{"formula": "substitutional W on Ru sites at the RuAl(110)/O-terminated α-quartz SiO2(0001) coincidence interface", "case": "most stable site, one solute atom per 1.26 nm², matched at 10:6 surface cells, rotated by 0°, SiO2 strained by 1.1% and -1%", "xc": "r²SCAN", "remark": "an idealized interface, with no sites tried inside the SiO2; the partner has distorted; may not be fully relaxed; the host has moments that may be an artifact; the interface was relaxed in a higher electronic state", "shortest W-Ru distance from the solute [Å]": 2.42, "shortest W-Al distance from the solute [Å]": 2.94, "Bader charge of the W solute [e]": 0.90, "Voronoi volume of the W solute [Å³]": 14.6}